DFT results

Within DFT (LDA), Y2SiS (space group P4/mmm) is found to have an E_form of -1.56 eV per atom.
Within DD-r2SCANH, HgHfF6 (space group R-3) is found to have a calculated band gap of 9.12 eV.
In2NbVO8 (space group P2) was studied in PET-OMAD-S (machine-learned potential) (remark: doubtful: the cell and its end members may not have kept one structure), where its ΔH_mix relative to InNbO4 (P2/c) and InVO4 (P2/c) equals 6.313 meV/atom.
Within DFT-HSE06, Ge6SiC (space group P3m1) ((0001) in-plane biaxial strain of -0.75%) is found to have a volume per atom of 19.5 A^3/atom.
In4AlSb2P3 (space group Cm) was studied in DFT-r2SCAN, where its volume per atom equals 28.0 A^3/atom.
Within DFT-PBEsol, LuSc3S4F4 (space group I4mm) (remark: doubtful) is found to have a static relative permittivity of 21.0.
Within MACE-MPA-0 (machine-learned potential), Sr2OTe (space group P4/nmm) is found to have an E_form of -2.29 eV per atom.
Within DFT-r2SCAN, La4NiIn3 (space group Pmm2) (remark: without LO-TO splitting) is found to have a highest phonon wavenumber at q = 0 (without LO–TO splitting) of 156 cm⁻¹.
Mg4GaSn (space group P4/mmm) was studied in rVV10 (remark: without LO-TO splitting), where its highest phonon wavenumber at q = 0 (without LO–TO splitting) equals 235 cm⁻¹.
Sr3SSe2 (space group P-3m1) (+0.5% uniaxial strain parallel to [1-100]) was studied in DFT-PBEsol, where its volume per atom equals 28.7 A^3/atom.
InSbO3 (space group Pna21) was studied in MGGAC, where its conduction-band effective mass equals 0.89 m_0.
Within DFT-r2SCAN, Nb3RuCN2 (space group Immm) is found to have a density of states N(E) averaged over approximately EF ± 0.2 eV of 0.584 states/eV per atom.
HfZrPt2S6Se2 (space group Cm) was studied in r2SCAN+D3(BJ), where its mean Zr–neighbor distance (6 nearest neighbors) equals 2.558 angstrom and its mean Hf–neighbor distance (6 nearest neighbors) equals 2.538 angstrom.
GaAlNAs (space group R3m) (+1.2% shear strain between [0001] and [11-20]) was studied in DFT-PBEsol, where its density of states N(E) averaged over approximately EF ± 0.2 eV equals 0.161 states/eV per atom, its ⟨vF⟩ equals 5.198 10⁵ m/s, its Drude plasma energy ħω_p averaged over directions equals 2.970 eV, its direction-averaged resistivity scaling figure of merit (ρ0λ) equals 32.29 10⁻¹⁶ Ω m², its strain energy Es equals 0.266 meV/atom and its shear stress τ equals 0.445 GPa.
MgHgSn2AsP3 (space group P1) was studied in MACE-MPA-0 (machine-learned potential), where its volume per atom equals 26.3 A^3/atom.
Within DFT-PBEsol, TlScCl2F4 (space group C2/m) is found to have a volume per atom of 18.3 A^3/atom.